baddeleyite-type HfO2, interstitial gold atom (Au_i), spin-polarized, total moment 1 μB at charge state +2 and 0 μB at charge state +1 / DD-r2SCAN (remark: one charge is never the lowest (negative U); one vibration describes it poorly; the host also self-traps holes; such values missed their lab check) / PL FWHM (0 K, hole capture, initial charge +1) 0.38 eV